Computed values

Formula; Space group; System; Method; Result
Sc3C; R-3m; neutral Sc vacancy (3-fold site), 36-atom cell; DFT-HSE06; DOS within ~0.4 eV of E_F 0.722 states/eV per atom
Ti6BP2; P-62m; neutral H interstitial, 27-atom supercell; DFT (LDA); DOS within ~0.4 eV of E_F 0.518 states/eV per atom
MgRh6Si4; P-6m2; neutral Si vacancy (9-fold site), 33-atom cell; optB86b-vdW; DOS within ~0.4 eV of E_F 0.546 states/eV per atom
Pd5Au2Ag; Pbam; -; HSEsol; DOS within ~0.4 eV of E_F 0.605 states/eV per atom
Hf2Ti6C5; Cm; neutral Ti-on-Hf antisite (4-fold site), 26-atom supercell; DFT-HSE06; DOS within ~0.4 eV of E_F 0.350 states/eV per atom
VWCr2; P4/mmm; neutral vanadium-on-W antisite, 32-atom supercell; HSEsol; DOS within ~0.4 eV of E_F 0.514 states/eV per atom
ZrMo2N3; P63/mcm; W incorporated on the Mo sublattice, 1 of 12 replaced; DFT-PBEsol; DOS within ~0.4 eV of E_F 0.439 states/eV per atom
Ti2GaGe3; Amm2; -; HSEsol; DOS within ~0.4 eV of E_F 0.268 states/eV per atom
BaRh3B2; P6/mmm; Au incorporated on the Rh sublattice, 1 of 18 replaced; DFT-PBEsol; DOS within ~0.4 eV of E_F 0.357 states/eV per atom
Hf3VAl2C2; P3m1; -; DFT-HSE06; DOS within ~0.4 eV of E_F 0.328 states/eV per atom
Ti6Pt7Al16; Fm-3m; Co incorporated on the Pt sublattice (site 1 of 2), 1 of 7 replaced; DFT-HSE06; DOS within ~0.4 eV of E_F 0.238 states/eV per atom
Y4Ir3Au; P4/mmm; Ta incorporated on the Y sublattice (13-fold site), doped with 25% tantalum; MS2; DOS within ~0.4 eV of E_F 0.615 states/eV per atom
MoNiAl10; R-3; Co incorporated on the Ni sublattice, 1 of 4 replaced; DFT-HSE06; DOS within ~0.4 eV of E_F 0.381 states/eV per atom
TaNb2W4Mo; Pmmm; V substituting for Nb, 1 in 8; HISS; DOS within ~0.4 eV of E_F 0.455 states/eV per atom
TiMoGa; I4mm; -; SG4; DOS within ~0.4 eV of E_F 0.926 states/eV per atom
ZrNbMo2Cr4C4; I4mm; -; r2SCAN+rVV10; "DOS within ~0.4 eV of E_F 0.599 states/eV per atom; mixing energy relative to NbMoCr2C2 and ZrMoCr2C2 in the P4mm structure -0.183 meV/atom"
Y6Pb3GeSi4; P1; -; DFT-r2SCAN; "DOS within ~0.4 eV of E_F 0.425 states/eV per atom; mixing energy relative to Y3Ge2Si2 and Y3Pb2Si2 in the C2/m structure 13.95 meV/atom"
Sc4RuRh2Sn; R-3m; In incorporated on the Sn sublattice, 1 of 4 replaced; DFT-HSE06; DOS within ~0.4 eV of E_F 0.366 states/eV per atom
SrAg2InGa; Imm2; neutral missing Sr atom, 25-atom supercell; DFT-PBEsol; DOS within ~0.4 eV of E_F 0.460 states/eV per atom
TiAl2Cu2; R-3m; -; WC; DOS within ~0.4 eV of E_F 0.670 states/eV per atom
PtAuAgZn; P4mm; -; DFT-PBEsol; DOS within ~0.4 eV of E_F 0.282 states/eV per atom
SrLaRh2N2; P-4m2; P incorporated on the N sublattice, 1 of 8 replaced; DFT-HSE06; DOS within ~0.4 eV of E_F 0.299 states/eV per atom
Pt3Pd5; R-3m; neutral Pt-on-Pd antisite (site 1 of 3), 32-atom supercell; DFT-r2SCAN; DOS within ~0.4 eV of E_F 1.563 states/eV per atom
Pd3In; Pm-3m; Fe substituting for Pd, 1 in 24; BEEF-vdW; "DOS within ~0.4 eV of E_F 0.652 states/eV per atom; electron spin polarization in an energy window around E_F -16.54 %; net spin magnetization integrated over the cell 4.407 Bohr magnetons; largest local spin magnetic moment μ_spin 3.242 Bohr magnetons"